DFT results

compound & case & method & remark & binding energy (positive if bound) relative to a free H atom (Fermi level at the VBM of GaN) [eV] & binding energy (positive if bound) relative to a free H atom (Fermi level at mid-gap of GaN) [eV] \\
\hline
O vacancy plus H close to the interface between Al$_{2}$O$_{3}$ and the (0001) face of GaN & 2.7 Å into the amorphous Al2O3 from interface 1, the Ga face, (0001), of GaN against Al2O3 & HSE06 & one site in one model; includes a wider rearrangement of the stack; a lower structure may be missing; the passivant doesn't stay bonded at the defect; its depth differs with its charge; not checked against measurements & 3.41 & 1.81 \\